CaZrCo4Si4 [C2/m] by SevenNet-l3i5 (machine-learned potential) -> ΔE$_{f}$ -0.7 eV atom⁻¹
3R-WS2 [R3m], sheet, 2 layers by MACE-MPA-0+D3(BJ) (machine-learned potential) -> cleaving energy 0.5 J/m^2
rock-salt magnesium selenide by PBE -> lattice parameter a 5.504 Å, mass density 4.114 g/cm³, mean nearest-neighbor separation 2.752 Å, minimum distance between any two atoms 2.752 Å [measured: a = 5.46 Å (rock salt, 300 K, X-ray diffraction), density = 4.21 g/cm³ (rock salt)]
Ni2MnGa, (100) film, about 8 Å thick ({110} on the underlying tetragonal axes), with Sc for the outermost Mn by PBEsol -> density of states within about 0.2 eV of the Fermi energy 0.645 states/eV per atom, spin polarization near the Fermi level -16.02 %, largest local magnetic moment (spin contribution) 2.925 Bohr magnetons
monoclinic In$_{3}$Cu$_{5}$O$_{4}$ (indium copper oxide) [P2], (1 0 0)-oriented surface, 4.5 Å slab by PW91 -> conduction band minimum below the vacuum level 3.9 eV
tetragonal MnPdNiAl intermetallic [P4mm], (1 1 0)-oriented surface, 4.2 Å slab by PET-OMat-S (machine-learned potential) -> E$_{surf}$ 1.5 J/m^2
corundum-type indium(III) oxide(0001) [R$\bar{3}$c], 7.3 Å slab by LDA -> valence band maximum below the vacuum level 7.3 eV [measured: In2O3 (Ia-3): ionisation energy = 8.15 eV]
monoclinic MoWReS$_{6}$ (molybdenum tungsten rhenium sulfide) [Cm] by rev-vdW-DF2 -> ΔE$_{f}$ -0.9 eV atom⁻¹
tetragonal Al1 B1 N2 [P$\bar{4}$m2] by rev-vdW-DF2 (remark: doubtful: the cell and its end members may not have kept one structure) -> excess enthalpy over a mechanical mixture of F$\bar{4}$3m BN and F$\bar{4}$3m AlN 335.6 meV atom⁻¹
rhombohedral Y$_{3}$In$_{2}$N$_{5}$ (yttrium indium nitride) [R$\bar{3}$m], Cd replacing In, site fraction 1/6 by r²SCAN -> ΔE$_{sub}$ 1.8 eV
wurtzite zinc selenide, Cl replacing Se, site fraction 1/18 by PBEsol -> lattice parameter a 3.994 Å, c-axis length 6.509 Å, mean dopant-site bond length (CN = 4) 2.551 Å, ΔV$_{atom}$/V$_{atom}$ 0.783 %
monoclinic gallium(III) oxide(0 0 1), 5.6 Å slab by SevenNet-l3i5 (machine-learned potential) -> E$_{surf}$ 0.7 J/m^2